| formula | space group | system | method | remark | result |
|---|---|---|---|---|---|
| Na$_3$POS$_3$(110) surface | Cmc2$_1$, #36 | NaS-terminated, with NaS and PO beneath | DFT (r2SCAN) | - | outer atoms move out from slab middle (Na) -0.13 Å; outer atoms move out from slab middle (S) 0.05 Å |
| YSeF | P21/m | (10-1) surface, ending in Se (out of YSe) over F, from the bulk band edges | hybrid DFT (HSE06) | - | ionization energy 6.25 eV |
| CaIrIn$_4$(100) surface | Pmma, #51 | In-terminated, with In and CaIrIn beneath | DFT (r2SCAN) | - | work function 4.31 eV |
| SbAs$_3$Te$_6$(001) surface | P2$_1$/m, #11 | Te-terminated, with As beneath, from the bulk band edges | r2SCAN+rVV10 | - | electron affinity 4.39 eV |
| CdAlSbS | R3m, #160 | O substitutional on Sb (OSb) | r2SCAN+rVV10 with HSE06 band edges | - | transition level above valence band (+1/-1) 0.86 eV; transition level below conduction band (+1/-1) 0.19 eV |
| Zn$_3$BeS$_4$ | I-42m, #121 | - | DFT (r2SCAN) | - | nearest neighbours (Be–S) 2.13 Å; nearest neighbours (Zn–S) 2.32 Å |
| TbErAg$_2$Se$_4$ | Cmm2, #35 | Zr substitutional on Er (ZrEr), at the defect's most favorable μ limit | r2SCAN with HSE06 band edges | further charges may be stable | formation energy with Fermi level at valence band top (charge +1) 0.01 eV; formation energy with Fermi level at valence band top (charge 0) 1.22 eV; formation energy with Fermi level at valence band top (charge -1) 3.11 eV |
| wurtzite-derived ZnSiN$_2$ | - | native N interstitial (N$_\text{i}$) | hybrid DFT (HSE06) | further charges may be stable | transition level above valence band (0/-1) 2.84 eV; transition level below conduction band (0/-1) 2.00 eV |
| double perovskite Sr$_2$YSbO$_6$ | - | Li substitutional on Sr (LiSr) | DD-RSH-CAM | - | transition level above valence band (+1/0) 1.57 eV; transition level below conduction band (+1/0) 5.76 eV; transition level above valence band (0/-1) 2.00 eV; transition level below conduction band (0/-1) 5.32 eV |
| chalcopyrite GaAlAs$_2$(102) surface | - | GaAlAs$_2$-terminated, with GaAlAs$_2$ beneath, from the bulk band edges | DFT (r2SCAN) | - | ionization energy 5.38 eV |
| ZnGeAsP | Cc, #9 | C substitutional on As (CAs) | hybrid DFT (HSE06) | - | transition level above valence band (0/-1) 0.03 eV; transition level below conduction band (0/-1) 1.58 eV |
| SrBe$_3$O$_4$ | P-62c, #190 | native Be interstitial (Be$_\text{i}$), at the defect's most favorable μ limit | r2SCAN with HSE06 band edges | - | formation energy with Fermi level at valence band top (charge +2) -4.07 eV; formation energy with Fermi level at valence band top (charge +1) -0.62 eV; formation energy with Fermi level at valence band top (charge 0) 3.43 eV; formation energy with Fermi level at valence band top (charge -1) 8.79 eV |
| CdZn3Se4 | Amm2 | self-trapped hole | r2SCAN+rVV10 | no self-trapped carrier was found | trapping energy 0.00 eV |
| ilmenite-type ZnTiO$_3$ | - | N substitutional on O (NO), at the defect's most favorable μ limit | r2SCAN with HSE06 band edges | further charges may be stable | formation energy with Fermi level in mid gap 2.17 eV |
| ScTaGe(101) surface | P4/nmm, #129 | Ge-terminated, with Ta beneath | DFT (r2SCAN) | - | outer atoms move out from slab middle (Ge) -0.09 Å |
| AgMn$_4$O$_8$(100) surface | I4/m, #87 | terminated by a half layer of Ag, with O beneath | DFT (r2SCAN) | - | surface energy 0.63 J/m² |